GGA-PBE predicts that La2CI2 [#164] has a density of 5.21 g/cm³ and a cohesive energy of 4.69 eV/atom. r²SCAN gives W4IrB4 [#12] a density of 16.43 g/cm³, an energy above competing phases of 48 meV/atom, a cohesive energy of 7.41 eV/atom and a states at Fermi level of 0.38 per eV per atom. r²SCAN gives Ba4Mg2Fe2O11 [#38] a density of 5.83 g/cm³, an energy above competing phases of 36 meV/atom and a cohesive energy of 5.16 eV/atom. r²SCAN predicts that CaMnN [#131] has a density of 3.73 g/cm³. r²SCAN gives Pt2Al3 [#164] a density of 9.82 g/cm³, a cohesive energy of 5.51 eV/atom and a states at Fermi level of 0.166 per eV per atom. Experiment gives Pt2Al3 (phase not stated) a density of 9.862 g/cm³ (phase stable below 1794 K, X-ray). GGA-PBE predicts that NiSi3P4 [Pmn21] has a density of 3.13 g/cm³, an energy above competing phases of 12 meV/atom and a cohesive energy of 4.30 eV/atom. r²SCAN+U predicts that CoF4 [R-3] has a density of 3.44 g/cm³ and an energy above competing phases of 25 meV/atom. r²SCAN gives Th5Ge3B [#193] a density of 10.10 g/cm³, an energy above competing phases of 74 meV/atom, a cohesive energy of 5.92 eV/atom and a states at Fermi level of 0.78 per eV per atom.